We ran r²SCAN on neutral antisite tantalum on the titanium sublattice in TiTaIr2Co4 in Pmm2 (32-atom cell, from the pure elements) and found that its ΔEf is 0.22 eV.
When ZrSHBr in R3m is calculated with r2SCAN+D3(BJ), the orientationally averaged effective hole mass (harmonic average) is 1.041 m_e.